- Sr2YScNi4Zn2 (space group C222): HSE06 calculated band gap 0.00 eV
- LiMgN (lithium magnesium nitride) (space group F-43m): PBEsol atomic volume 10.2 Å3/atom
- φ-AgIn2 (space group I4/mcm), -3% biaxial strain in the (001) plane, other dimensions held: HSE06 (remark: without LO-TO splitting) ω_max(Γ) 188 cm-1
- ordered TiS1.25Te0.75 (space group P3m1), +2.4% [11-20] uniaxial strain: r2SCAN+D3(BJ) near-Fermi-level density of states (DOS, window half-width ≈ 0.4 eV) 0.480 states/eV per atom, E_strained − E_unstrained 3.539 meV atom⁻¹, applied uniaxial stress (σ > 0 for tension) 2.289 GPa
- LaCaSi4 (space group I-4m2), fixed SrCaSi4 cell: HSE06 calculated band gap 0.00 eV
- ordered Hf0.5Ti0.5Ge2 (space group Amm2): PBEsol+DMFT largest long-lived d-shell local moment in the paramagnetic state 0.082 Bohr magnetons, max. instantaneous d moment 1.629 Bohr magnetons, m*/m_band 1.068
- TiZnAl (space group P-6m2), on the lattice of TiZnGa: optPBE-vdW near-Fermi-level density of states (DOS, window half-width ≈ 0.2 eV) 0.487 states/eV per atom, average Fermi velocity 3.365 10⁵ m/s, intraband plasma frequency ωp (isotropic average) 3.189 eV, in-plane Drude plasma frequency 2.044 eV, c-axis unscreened plasma energy 4.707 eV, direction-averaged ρλ 18.33 10⁻¹⁶ Ω m²
- SrPb2Bi (space group P4/mmm), +0.8% biaxial strain in the (110) plane: LDA atomic volume 29.7 Å3/atom
- CaNiLiGa (space group R3m), fixed SrNiLiGa cell: HSE06 calculated band gap 0.00 eV
- ordered SrMg0.5Zn0.5 (space group P4mm): r2SCAN+SOC formation energy per atom -0.03 eV atom⁻¹
- ordered In0.8Ga0.2As (space group Imm2): SevenNet-l3i5 (machine-learned potential) bulk modulus B0 51 GPa
- ordered Mg0.25Hg0.75Te (space group P-43m): r2SCAN50 calculated minimum direct band gap 2.839 eV